1. Pt [Fm-3m, no. 225], Br hopping between interstitial positions, P_HBr = P_H2 = 1 bar, hypothetical dilute solution with compound formation suppressed: PBEsol + harmonic transition-state theory on rescaled r2SCAN geometries and vibrations (remark: not checked against measurements; run without spin, though r2SCAN would give the crystal moments; the small cell strains the interstitial, raising its energy; the small cell strains the saddle, raising its energy) base-10 logarithm of the permeability in atoms per meter per second at 100 °C -90.6, base-10 logarithm of the permeability in atoms per meter per second at 400 °C -42.6, base-10 logarithm of the permeability in atoms per meter per second at 800 °C -20.3
2. MoSi2 [I4/mmm, no. 139], F hopping between interstitial positions, parallel to the (001) plane, where diffusion is fastest, p(F2) = 1 bar, dilute limit, compound formation neglected: RPBE + harmonic transition-state theory on rescaled r2SCAN geometries and vibrations (remark: not checked against measurements) base-10 logarithm of the permeability in atoms per meter per second at 100 °C -25.0, base-10 logarithm of the permeability in atoms per meter per second at 400 °C -5.7, base-10 logarithm of the permeability in atoms per meter per second at 800 °C 3.3
3. WN [Pm-3m, no. 221], Br hopping between interstitial positions, lowest-energy state has Br occupying a N site with that N displaced, Br2 partial pressure 1 bar, assuming dilute solution and no compound: r2SCAN+rVV10 + harmonic transition-state theory on rescaled r2SCAN geometries and vibrations (remark: not checked against measurements; the lowest interstitial has a host atom off its site, which may take a high barrier to reach; in the undisturbed crystal it would dissolve less, bind to vacancies much more strongly and perhaps move faster; the small cell strains the interstitial, raising its energy; one saddle of the network is mostly a move of host atoms, with an assumed prefactor; a lower path may have been missed) base-10 logarithm of the permeability in atoms per meter per second at 100 °C -120.6, base-10 logarithm of the permeability in atoms per meter per second at 400 °C -59.4, base-10 logarithm of the permeability in atoms per meter per second at 800 °C -31.0
4. RuTi [Pm-3m], O migration by the interstitial mechanism, under 1 bar of O2, as if the solution stayed dilute and no compound formed: PBEsol + harmonic transition-state theory on rescaled r2SCAN geometries and vibrations (remark: not checked against measurements; beyond the dilute limit, so only a formal value) base-10 logarithm of the permeability in atoms per meter per second at 100 °C 14.3, base-10 logarithm of the permeability in atoms per meter per second at 400 °C 16.1, base-10 logarithm of the permeability in atoms per meter per second at 800 °C 17.0
5. Ni3Al [Pm-3m, no. 221], He hopping between interstitial positions, p(He) = 1 bar, dilute-solution approximation, compound formation neglected: RPBE + harmonic transition-state theory on rescaled r2SCAN geometries and vibrations (remark: not checked against measurements; run without spin, though r2SCAN would give the crystal moments) base-10 logarithm of the permeability in atoms per meter per second at 100 °C -48.9, base-10 logarithm of the permeability in atoms per meter per second at 400 °C -19.4, base-10 logarithm of the permeability in atoms per meter per second at 800 °C -5.7
6. TaSi2 [P6222], B migration by the interstitial mechanism, in the fastest direction, within the (001) plane, under 1 bar each of B2H6 and H2, as if the solution stayed dilute and no compound formed: RPBE + harmonic transition-state theory on rescaled r2SCAN geometries and vibrations (remark: not checked against measurements) base-10 logarithm of the permeability in atoms per meter per second at 100 °C -17.7, base-10 logarithm of the permeability in atoms per meter per second at 400 °C 2.5, base-10 logarithm of the permeability in atoms per meter per second at 800 °C 12.1
7. IrSi [Pnma, no. 62], Br hopping between interstitial positions, Br on the Si site with that atom kicked out in the ground state, along the fastest diffusion direction, [010], HBr and H2 at 1 bar each, assuming a dilute solution and no compound formation: r2SCAN + harmonic transition-state theory (remark: not checked against measurements; the lowest interstitial has a host atom off its site, which may take a high barrier to reach; the small cell strains the interstitial, raising its energy; the small cell strains the saddle, raising its energy) base-10 logarithm of the permeability in atoms per meter per second at 100 °C -90.1, base-10 logarithm of the permeability in atoms per meter per second at 400 °C -42.4, base-10 logarithm of the permeability in atoms per meter per second at 800 °C -20.2
8. ZrN [Fm-3m, no. 225], Br hopping between interstitial positions, lowest-energy state has Br occupying a N site with that N displaced, Br2 partial pressure 1 bar, assuming dilute solution and no compound: r2SCAN + harmonic transition-state theory (remark: not checked against measurements; the small cell strains the interstitial, raising its energy; the small cell strains the saddle, raising its energy) base-10 logarithm of the permeability in atoms per meter per second at 100 °C -141.2, base-10 logarithm of the permeability in atoms per meter per second at 400 °C -70.6, base-10 logarithm of the permeability in atoms per meter per second at 800 °C -37.9
9. RhSi [Pnma, no. 62], Cl hopping between interstitial positions, Cl on the Si site with that atom kicked out in the ground state, along the fastest diffusion direction, [010], HCl and H2 at 1 bar each, assuming a dilute solution and no compound formation: PBEsol + harmonic transition-state theory on rescaled r2SCAN geometries and vibrations (remark: not checked against measurements; the small cell strains the saddle, raising its energy; one hop wasn't confirmed by a DFT saddle, so a barrier may be higher) base-10 logarithm of the permeability in atoms per meter per second at 100 °C -76.0, base-10 logarithm of the permeability in atoms per meter per second at 400 °C -34.5, base-10 logarithm of the permeability in atoms per meter per second at 800 °C -15.1